DFT results

atomic H adsorbed on α-cristobalite SiO2(101) with 4.9 Si-CH3 per nm², surface concentration 0.61E14 cm-2 by r²SCAN+rVV10 (remark: at best metastable, as a reacted form is lower in r2SCAN+rVV10) → net Bader charge on the adsorbate 0.01 e, vacuum level shift on adsorption 0.02 eV, magnitude of the adsorbate's Hirshfeld spin moment 0.83 μB
Ta(NH)Cl2 adsorbed on N-terminated ε-TaN(10-11) by rev-vdW-DF2 (remark: some starts fell apart, so it may be short-lived) → net Bader charge on the adsorbate -0.60 e, work function change on adsorption (one adsorbate per 1.12 nm²) -0.09 eV, highest harmonic wavenumber of the adsorbate 3295 cm-1
CH3CH2OH adsorbed on the Ru(0001) surface at an ethylbenzene precoverage of 1.3 nm⁻², 1.59 nm² cell, PhEt: ethylbenzene by rev-vdW-DF2 → net Bader charge on the adsorbate -0.04 e, work function change on adsorption -0.27 eV, highest harmonic wavenumber of the adsorbate 3360 cm-1
BCl3/CoSi2(111) adsorption system, bare substrate with Si-Co-Si trilayer termination, adsorbed without dissociation, 0.91/nm² by r²SCAN+rVV10 (remark: at best metastable, as a reacted form is lower in r2SCAN+rVV10) → net Bader charge on the adsorbate -0.91 e, work function change on adsorption -0.45 eV
AlMe3 adsorbed on Cu(100), with half a layer of Cl in fourfold hollows (c(2×2)), adsorbed without dissociation, 0.99/nm² by r²SCAN+rVV10 → net Bader charge on the adsorbate 0.02 e, work function change on adsorption 0.28 eV
CH3CCHC(CH2)O adsorbed on Mo(321) by rev-vdW-DF2 → net Bader charge on the adsorbate -1.75 e, work function change on adsorption (one adsorbate per 1.11 nm²) -0.37 eV, highest harmonic wavenumber of the adsorbate 3026 cm-1
Si2H6 adsorbed on Ir(111) precovered with 3.1 acac per nm², 1.61 nm² cell, acac: acetylacetonate by rev-vdW-DF2 (remark: it may split as it lands; the layer has a lower arrangement that the search missed; the search may have missed a lower arrangement of the layer) → net Bader charge on the adsorbate 0.01 e, work function change on adsorption 0.12 eV, highest harmonic wavenumber of the adsorbate 2180 cm-1
benzene adsorbed on hydroxylated monoclinic ZrO2(-111), with 4.5 bridging OH per nm², adsorbed without dissociation, 0.75/nm² by r²SCAN+rVV10 → net Bader charge on the adsorbate 0.02 e, vacuum level shift on adsorption -0.14 eV
benzotriazole adsorbed on amorphous Si2N2O with 1.7 NH2, 3.4 OH and 3.4 NH per nm², adsorbed without dissociation, 0.85/nm² by r²SCAN+rVV10 (remark: one small patch, and a learned potential made the glass; the surface is metastable, as it has a lower form) → net Bader charge on the adsorbate 0.02 e, vacuum level shift on adsorption -0.10 eV
CH3CHCH adsorbed on the Al/Ni-terminated NiAl(110) surface by rev-vdW-DF2 → net Bader charge on the adsorbate -0.86 e, work function change on adsorption (one adsorbate per 0.94 nm²) -0.53 eV, highest harmonic wavenumber of the adsorbate 3003 cm-1
EtSH adsorbed on fluorinated β-Ga2O3(010), with 2.9 terminal F and 8.7 bridging F per nm², adsorbed without dissociation, 0.73/nm² by r²SCAN+rVV10 (remark: the surface is metastable, as it has a lower form; a bond of the surface opens) → net Bader charge on the adsorbate 0.32 e, vacuum level shift on adsorption -0.71 eV
SiH3(NiPr2) on the bare RuAl(110) surface, adsorbed without dissociation, 1.00/nm² by r²SCAN+rVV10 (remark: at best metastable, as a reacted form is lower in r2SCAN+rVV10) → net Bader charge on the adsorbate -0.01 e, work function change on adsorption -0.81 eV
CH3N(CH3)CH2CHN(CH2)CH3 adsorbed on the Al/Co-terminated CoAl(110) surface by rev-vdW-DF2 → net Bader charge on the adsorbate -0.93 e, work function change on adsorption (one adsorbate per 0.91 nm²) -1.54 eV, highest harmonic wavenumber of the adsorbate 3020 cm-1
SiMe2(NMe2)2 adsorbed on amorphous Si3N4 with 4.3 NH2 and 4.3 NH per nm², adsorbed without dissociation, 0.86/nm² by r²SCAN+rVV10 (remark: one small patch, and a learned potential made the glass; the surface is metastable, as it has a lower form) → net Bader charge on the adsorbate -0.01 e, vacuum level shift on adsorption -0.14 eV
CH3CH2CH2 adsorbed on Mo/N-terminated β-Mo2N(001) by rev-vdW-DF2 → net Bader charge on the adsorbate -0.40 e, work function change on adsorption (one adsorbate per 1.08 nm²) -0.18 eV, highest harmonic wavenumber of the adsorbate 3008 cm-1
tBuNH2 adsorbed on hydroxylated monoclinic HfO2(-111), with 2.3 terminal OH and 2.3 bridging OH per nm², adsorbed without dissociation, 0.76/nm² by r²SCAN+rVV10 → net Bader charge on the adsorbate 0.07 e, vacuum level shift on adsorption -0.54 eV